DFT results

We ran r2SCAN + Boltzmann transport with a constant mean free path on D03 LaMg₃ (r2SCAN structure) (remark: this method missed its lab check) and found that its ordinary low-field Hall coefficient R_H at 295 K (negative for electrons) is -2.01 ×10⁻¹⁰ m³/C.

When a ferroelectric Pca2_1 Hf₀.₅Zr₀.₅O₂(001) film sandwiched between Mo(110) electrodes under short-circuit conditions (8 cation planes thick, ordered alloy, bcc Mo strained to fit the film, abrupt single-domain model, polarization counted from cubic fluorite, with Ti in place of all the outermost cations at its top interface, polarized toward the top interface, at the interface that the polarization points away from) is calculated with r2SCAN+rVV10 (remark: not checked against measurements), the distance between the film's outermost cation plane and the first electrode plane is 2.80 Å, the buckling Δz of the first electrode plane is 0.27 Å, the area-normalized Bader charge of the adjacent half-electrode is 3.15 e/nm², the mean Bader charge q_Bader of the film's outermost O is -1.24 e and the maximum protrusion of film oxygen beyond the film's outermost cations is 1.49 Å.

We ran RPBE on Cu self-diffusion along the Σ19 (331)[1-10] symmetric tilt grain boundary in fcc Cu (remark: the same calculation in r2SCAN missed its lab check) and found that its vacancy formation energy E_v^f (Cu) is 0.73 eV and its formation energy E_f of the Cu self-interstitial defect is 0.70 eV.

When an O atom (bonded to 3 In; 2.78 Å from the defect) at an O vacancy holding one H (charge -1; as H on metal; the missing O was bonded to 3 In and 1 Ga; nearest metals Ga at 1.9 Å, In at 2.6 Å, In at 2.7 Å, In at 3.1 Å and Ga at 3.2 Å) in low-density non-crystalline InGaZnO₄ (mass density 5.53 g/cm³) is calculated with HSE06 on r2SCAN geometries (remark: such values missed their lab check; a learned potential made the glass; metals trap two of the electrons, and in HSE06 such forms are almost never as stable as charge +1; includes a lasting rearrangement of the glass), the C_Q (e²qQ/h) of ¹⁷O is 4.96 MHz.

We ran a collision-limit estimate on ωB97M-V//PBE0-D3(BJ) on the gas-phase reaction TaF5(PH3) → TaF5 + PH3 (remark: not checked against measurements) and found that its log10 of the upper-bound first-order rate constant (s⁻¹) in the high-pressure limit at 200 °C is 10.2, its log10 of the upper-bound first-order rate constant (s⁻¹) in the high-pressure limit at 300 °C is 11.3 and its log10 of the upper-bound first-order rate constant (s⁻¹) in the high-pressure limit at 400 °C is 12.0.

We ran r2SCAN + T-matrix and Boltzmann transport on Sr on the Si site in beta-silicon carbide (charge +2, 2 unpaired electrons, no free-carrier scattering, 1e20 defects/cm³) (remark: this method missed its lab check on dopants that give free carriers; leaves out scattering by the defect's spin or reorientation) and found that its avg. phonon-defect scattering rate (ΔM only, f = 2 THz) is 0.35 ns⁻¹, its avg. phonon-defect scattering rate (ΔM only, f = 3 THz) is 2.4 ns⁻¹, its avg. phonon-defect scattering rate (ΔM only, f = 4 THz) is 13 ns⁻¹, its avg. phonon-defect scattering rate (ΔM only, f = 6 THz) is 250 ns⁻¹, its avg. phonon-defect scattering rate (ΔM only, f = 8 THz) is 110 ns⁻¹ and its avg. phonon-defect scattering rate (ΔM only, f = 12 THz) is 54 ns⁻¹.

We ran HSE06 on Zn-for-Mo substitution in a freestanding 2H-phase MoS₂ monolayer (remark: the spin is unsure; may be a broken-symmetry spin state; such sites, shapes and spins missed their lab check) and found that its total spin moment, charge state -2 is 0.0 μB.

We ran RPBE//rev-vdW-DF2 on Al(CH₃) adsorbed on the Pt (111) facet (remark: the same calculation in rev-vdW-DF2 missed its lab check) and found that its formation energy relative to Al(s), CH₄(g) and H₂(g) is -1.54 eV.

When the gas-phase reaction SnF4(CO) → SnF4 + CO is calculated with CCSD(T)//PBE0-D3(BJ) (remark: not checked against measurements), the bond dissociation enthalpy, ΔH_298 is 20.5 kJ/mol.

When a pair made of Sn on the Si site and Mg on the Si site in alpha-quartz silica [#154] (charge -2, atom: Sn with 4 O at 1.87 to 1.96 Å, part of the defect) is calculated with PBEsol ΔSCF on r2SCAN geometries (remark: such values missed their lab check, which had only other elements), the Sn 3d core-level shift with respect to Sn_Si in the 0 charge state is -2.34 eV.

When gadolinium-doped ZrO₂ in the polar Pca2_1 phase, Gd on 6.25% of cation sites with compensating V_O on 1.56% of O sites ((111) film at 0% biaxial strain, one quasi-random Zr30Gd2O63 cell, single domain, axis 1 the long one and 3 along the polarization as counted from fluorite) is calculated with PBEsol (remark: not checked against measurements), the effective piezoelectric coefficient d33,f of a clamped film along the film normal is -0.92 pm/V.

We ran rev-vdW-DF2 on a single Al adatom on Si(100)-(2×1), with one H on each dimer atom (remark: the same calculation in r2SCAN+rVV10 missed its lab check on barriers) and found that its hopping diffusion barrier E_hop along the lowest-barrier direction is 0.089 eV and its activation energy for adatom hopping in the second easiest direction is 0.296 eV.